DFT results

When the gas-phase reaction Mo(MeCp)(CO)(NO) + C6H5OH → MoH(OC6H5)(MeCp)(CO)(NO) (second reactant: a molecular model of a phenolic hydroxyl; surface modeled: an oxidised carbon mask, or a resist) is calculated with transition-state theory with Eckart tunneling on PW6B95-D3(BJ)//ωB97X-D3(BJ) (remark: not checked against measurements; overstated, as the saddle lies below the reactants), the log10 k at 100 °C (high-pressure limit, k in cm³ molecule⁻¹ s⁻¹) is -14.4, the log10 k at 200 °C (high-pressure limit, k in cm³ molecule⁻¹ s⁻¹) is -14.8, the log10 k at 300 °C (high-pressure limit, k in cm³ molecule⁻¹ s⁻¹) is -15.0 and the log10 k at 400 °C (high-pressure limit, k in cm³ molecule⁻¹ s⁻¹) is -15.2.
When Cl substituting for Cu at the coincidence interface of Al-terminated θ-CuAl2(001) with TiN(001) (1 solute per 0.72 nm², 1:4 surface unit cell match, twist angle 0°, TiN strain 0.3% and 0.3%) is calculated with RPBE (remark: not checked against measurements; an idealized interface, with no sites tried inside the TiN; the solute relaxes over 1 Å off that site), the segregation energy from its most stable form, off the lattice sites beside an empty Cu site, in bulk CuAl2 (negative if bound) (most stable site) is -1.03 eV.
We ran DFT-HSE06 on the complex formed by a N vacancy defect and Mg at the Al position in AlN (q = +1, S = 1/2, approximate Cs symmetry) and found that its total spin population on the Al atoms is 0.57 electrons, its total spin population on the Mg atoms is 0.15 electrons and its total spin population on the N atoms is 0.27 electrons.
When the complex formed by Na at the Mg position and Li at the Mg position in MgO (most stable geometry for each charge state) is calculated with DFT-HSE06 (remark: the supercell may bias an open shell's anisotropy; not checked against measurements), the ΔEf (q = -1, EF = E_VBM) at a hydrostatic volume change ΔV/V0 = -1.5% is 95 meV, the ΔEf (q = -1, EF = E_VBM) at a hydrostatic volume change ΔV/V0 = +1.5% is -99 meV, the formation energy relative to the unstrained crystal at -2% biaxial strain in the (001) plane, most stable orientation, defect charge -1, Fermi energy at the valence band edge is 95 meV, the formation energy relative to the unstrained crystal at +2% biaxial strain in the (001) plane, most stable orientation, defect charge -1, Fermi energy at the valence band edge is -242 meV, the ΔE_form (-1% strain, uniaxial stress ∥ [110], q = -1, EF at VBM, most stable orientation) is -21 meV and the ΔE_form (+1% strain, uniaxial stress ∥ [110], q = -1, EF at VBM, most stable orientation) is -113 meV.
We ran LAK with a full core hole on r2SCAN geometries on an O atom (neighbours Ga at 1.84 Å (which has 4 O), Ga at 1.95 Å (3 O), Zn at 2.03 Å (4 O), Zn at 2.38 Å (5 O); 3.26 Å from the defect) at an O vacancy (charge 0; the missing O was bonded to 2 Ga and 1 Zn; nearest metals Ga at 1.5 Å, Ga at 1.5 Å, Zn at 2.3 Å, Ga at 2.9 Å and Ga at 3.3 Å) in amorphous Ga-Zn oxide (Ga:Zn = 2:1) (remark: such values missed their lab check; a learned potential made the glass) and found that its oxygen K-edge absorption threshold shift ΔE relative to the same atom in the absence of the defect is -0.36 eV and its change in oxygen K-edge X-ray absorption centroid energy from that of the same atom without the defect is 0.09 eV.
We ran harmonic transition-state theory on RPBE//rev-vdW-DF2 on the reaction Ru(EtCp)2* + O* → Ru(EtCp)* + cyclo[C(CH2CH3)(O)CHCHCHCH]* on Ru(0001) precovered with 7.5 O per nm² (1.59 nm² of surface per periodic cell) (remark: the path may rise further; only an estimate, as no saddle converged; may be too fast, as any rise to the separated fragments isn't counted) and found that its log₁₀(k1/s⁻¹), forward step, per site with θ = 1 for each adsorbed reactant, T = 200 °C is -7.0, its log₁₀(k1/s⁻¹), forward step, per site with θ = 1 for each adsorbed reactant, T = 300 °C is -3.5 and its log₁₀(k1/s⁻¹), forward step, per site with θ = 1 for each adsorbed reactant, T = 400 °C is -1.1.
When the reaction O-H* + Ti(C5Me5)(OMe)3 → O-Ti(OMe)3* + C5Me5H (first ligand exchange) on hydroxylated anatase-phase TiO2 (001), terminal OH site density 4.7 per nm² (cell cross-section 1.28 nm² parallel to the surface) is calculated with r2SCAN+rVV10, the net Bader charge of the reacting O atom at the saddle point is -1.12 e, the net Bader charge of the reacting H atom at the saddle point is 0.33 e and the net Bader charge of the reacting Ti atom at the saddle point is 2.17 e.
When CF4 on hydroxylated bixbyite In2O3(111) with 3.4 bridging OH per nm² (adsorbed without dissociation, 0.56/nm²) is calculated with r2SCAN+rVV10 (remark: not checked against measurements), the adsorption energy E_ads (negative = exothermic) is -0.35 eV.
When an ordered monolayer of the thiol C2H6S (R-SH → RS* + ½ H2, R = ethyl) on unmodified rhodium (111) (molecules packed at 4.02 per nm², 1 to a cell) is calculated with optB88-vdW on rev-vdW-DF2 geometries (remark: not checked against measurements; noisy by about 0.05 eV), the bare-surface work function Φ0 is 5.46 eV.
When C on O's site next to Ti on Zr's site in monoclinic ZrO2 (P21/c) (charge -1, spin 1/2, on the O site with 4 Zr at a mean 2.21 Å, about C1 symmetry, nucleus: Ti with 6 O at 1.91 to 2.42 Å and 1 C at 1.99 Å, part of the defect, 1.99 Å from the atom with the most spin) is calculated with PBEsol on HSE06 geometries (remark: this charge is never the stable one), the spin-up minus spin-down electron count in the atom's Voronoi cell is -0.012 electrons.
When an O atom (in CHO2; bonded to C, and to Hf of the surface) of reacted HCOOH (split into CHO2 (on Hf) and H (on N)) on aminated monoclinic HfO2(001), with 3.8 bridging NH2 and 3.8 bridging OH per nm² (coverage 0.95 per nm²) is calculated with HSE06 ΔSCF on r2SCAN+rVV10 geometries (remark: not checked against measurements; the surface is metastable, as it has a lower form; other products may be lower), the O 1s XPS chemical shift referenced to the O atom bonded to C in the free HCOOH molecule is -1.79 eV.
We ran DFT-HSE06 on chlorine interstitial near the heterointerface of an amorphous HfO2 film on amorphous InGaZn4O7 (3.2 Å into the amorphous InGaZn4O7 from interface 2, bonded to 3 Hf + 1 In + 1 Zn at charge +3, bonded to 2 Zn at charge -1) (remark: one site in one model; the glass itself may hold the carrier; includes a wider rearrangement of the stack; involves a charge at which the stack's own anions bond to each other; not converged with the cell's size; its depth differs with its charge; this method missed its lab check; includes rebonding) and found that its vertical defect level above the valence band edge of amorphous InGaZn4O7, charge state +2 to +1 is 2.83 eV, its E_relax after vertical transition (+2 → +1) is 1.99 eV and its total mass-weighted displacement, +2/+1 is 33.1 amu^½ Å.
We ran DFT-r2SCAN on InSb (F-43m) at a substitutional Mg doping level of 2.3×10²⁰ cm⁻³ (In-site dopant fraction x = 1.56%) (neutral dopants in a periodic supercell, lattice constants fixed at the undoped r2SCAN+rVV10 values, without SOC) (remark: the same calculation in HSE06 missed its lab check) and found that its calculated band gap change of the undoped host at the same hole concentration in a jellium background is 0.002 eV, its absorption-edge blueshift for the pristine host with as many holes and a uniform compensating background is 0.259 eV, its Drude effective mass of the pure host with as many valence-band holes on a homogeneous negative background is 0.365 m_0 and its unscreened plasma frequency ħω_p (undoped host, same hole density, compensating jellium) is 0.922 eV.
When the wet chemical oxidation of the Si-Ge bond in SiGe (cluster model Si(OH)3-GeH3) by aqueous H2SO5 (1 mol dm⁻³ preassociated etchant, 3 further water molecules treated explicitly, oxidation in more than one elementary step) is calculated with ωB97M-V/SMD//B3LYP-D4 (remark: this method missed its lab check; ωB97M-V's barriers for Ge and SiGe are far above those from measured etch rates), the Gibbs energy of activation at 25 °C taken as the largest increase from the reactants or any preceding minimum is 84.2 kJ/mol and the log10 k (Eyring, per bond, k in s⁻¹, 25 °C, 1 M preassociated etchant) is -2.0.
When a C atom (in C5H16NSi, which has no bond to the surface; bonded to 3 H and Si; C-Si 1.86 Å) of reacted SiMe3(NMe2) (turned into C5H16NSi (with H from the slab, with no bond to the surface)) on α-quartz SiO2(10-10) with 7.6 vicinal silanols per nm² (at a coverage of 0.76/nm²) is calculated with r2SCAN on r2SCAN+rVV10 geometries (remark: other products may be lower), the Q_Bader of C (ground state) is -0.77 e, the final-state Bader charge of C, including the core-hole charge is -1.41 e and the screening electrons gained by the adsorbate with the core hole (Bader count, which overstates charge transfer) is 0.06.
When Hf(NH3)Cl3* → Hf(NH3)Cl2* + Cl* on Hf/N-terminated HfN(100) is calculated with optB88-vdW//rev-vdW-DF2 (remark: this method puts whole depositions too far uphill), the ΔrE for separately adsorbed species is 0.01 eV.
We ran rev-vdW-DF2 on an ordered monolayer of the phosphonic acid C7H9O3P (R-PO(OH)2 → RPO3H* + ½ H2, R = benzyl) on bare (110)-oriented RuAl surface (molecules packed at 3.19 per nm², 2 to a cell) (remark: this kind of calculation missed its lab check; r2SCAN+rVV10's magnetism here may be an artefact; such changes were mostly too negative) and found that its coating-induced work function change is -1.51 eV.
We ran r2SCAN+rVV10//rev-vdW-DF2 on CH3N(CH3)CH2CHNCH3 adspecies on the Al termination of Ni2Al3(10-11) (remark: the same calculation in rev-vdW-DF2 missed its lab check on binding energies) and found that its harmonic Gibbs free energy of adsorption at 10 Pa and 200 °C is -1.68 eV, its harmonic Gibbs free energy of adsorption at 10 Pa and 300 °C is -1.36 eV and its harmonic Gibbs free energy of adsorption at 10 Pa and 400 °C is -1.04 eV.
We ran r2SCAN+rVV10 on the etch step CF3I(g) → CF2 (near the surface, with no covalent bond to it) + F (on 1 Si) + I (on 1 C and 1 Si) (CF3I breaking its C-I bond) on uncovered 4H-SiC(11-20) (simulation cell with a 1.07 nm² cross-section parallel to the surface) (remark: not checked against measurements) and found that its activation energy from the adsorbed state is 0.31 eV, its transition state energy with respect to the separated reactants is -0.72 eV and its backward reaction barrier is 0.81 eV.
We ran HSE06 on r2SCAN geometries on Ni interstitial at the Ga-core Lomer dislocation in GaP (F-43m, #216) (Burgers vector 1/2⟨110⟩, line along ⟨110⟩, glide plane (001), core structure: 5/7 ring, one defect per 15.4 Å of line) (remark: the same calculation in r2SCAN missed its lab check in Si; the crystal between the cell's cores is strongly sheared) and found that its defect–dislocation binding energy for q = 0, positive for attraction is 0.66 eV.
When an O atom (bonded to 2 In, 1 Ga and 1 Zn; 2.83 Å from the defect) at interstitial H (charge +1; as a hydroxyl; nearest metals Ga at 2.5 Å, In at 2.5 Å, Ga at 2.8 Å, Zn at 2.9 Å and In at 2.9 Å) in amorphous In-Ga-Zn-O (In:Ga:Zn = 2:1:3) is calculated with LAK on r2SCAN geometries (remark: such values missed their lab check; a learned potential made the glass; the sign means little, as η is near 1), the ¹⁷O quadrupole coupling constant (C_Q) is 2.68 MHz.
When a Co monomer on Pt(100) is calculated with transition-state theory on PBEsol with r2SCAN+rVV10's prefactor (remark: the same calculation in r2SCAN+rVV10 missed its lab check on barriers; the prefactor is assumed, and may be tenfold off), the per-path rate constant for adatom exchange with a surface atom at 25 °C is 150 s⁻¹, the per-path rate constant for adatom exchange with a surface atom at 100 °C is 19000 s⁻¹, the per-path rate constant for adatom exchange with a surface atom at 250 °C is 4.9e+06 s⁻¹ and the per-path rate constant for adatom exchange with a surface atom at 400 °C is 1.1e+08 s⁻¹.
We ran DFT-PBEsol on a 4-atom Nb cluster on Ta(110) (unreacted with the surface) (remark: the same calculation in r2SCAN+rVV10 missed its lab check) and found that its E(heaped or upright) − E(flat-lying) is 2.10 eV.
We ran DFT-r2SCAN on B at the Be position in wurtzite BeO (P63mc, #186) (charge state -3) and found that its Bader effective charge of an individual O atom at a distance of 1.4 Å from the defect center is -1.71 e, its Bader effective charge of an individual O atom at a distance of 1.8 Å from the defect center is -1.66 e, its Bader effective charge of an individual Be atom at a distance of 1.9 Å from the defect center is 1.70 e, its Bader effective charge of an individual Be atom at a distance of 2.2 Å from the defect center is 1.71 e, its Bader effective charge of an individual O atom at a distance of 2.2 Å from the defect center is -1.69 e and its Bader effective charge of an individual Be atom at a distance of 2.3 Å from the defect center is 1.66 e.